Simulation summary

Calculations on As on Zn's site in ZnInGaO4 in R3m (ordered model, charge +3, no free-carrier scattering, 1e20 defects/cm³) with HSE06 (partly with r2SCAN force constants) + T-matrix and Boltzmann transport (remark: the same calculation in r2SCAN missed its lab check on dopants that give free carriers; the defect's scattering is probably a little low; the real, disordered material conducts heat much less well) yield an avg. phonon-defect scattering rate (ΔIFC only, f = 0.5 THz) of 0.10 ns⁻¹ and an avg. phonon-defect scattering rate (ΔIFC only, f = 1 THz) of 2.4 ns⁻¹.